## Ba1 Mg1 O2 (P3_121)
rigid-ion Morse (force field) results
lowest optical phonon at the zone centre (negative if imaginary): 86.42 cm⁻¹

## Ba4 P1 Pt1 (P2/m), +1% biaxial strain in the (010) plane, other dimensions held
LDA results
density of states within about 0.2 eV of the Fermi level: 0.702 states/eV per atom

## Al3 N5 Sb2 (I-4m2), at 3 GPa
r²SCAN results
lattice constant a: 3.148 Å
lattice constant c: 25.57 Å
density: 5.171 g/cm³
mean distance to the nearest neighbour: 2.000 Å
mean distance from the N site to its 4 nearest neighbours: 2.039 Å

## Au1 Cs2 Cu1 O4 (Amm2)
DD-r²SCANH results
calculated band gap: 3.92 eV

## S2 Se1 Sr3 (P-3m1)
r²SCAN results
electron effective mass: 0.41 m_e

## NbO (niobium monoxide) (Pm-3m)
LDA results
lowest optical phonon at the zone centre (negative if imaginary): 168.2 cm⁻¹

## N3SO2F (fluorosulfonyl azide) (Cc), at 0.5 GPa
rev-vdW-DF2 results
calculated smallest direct gap: 4.545 eV

## CaCuAgSi2 (I-4m2)
GGA-PBEsol results
bulk modulus: 96 GPa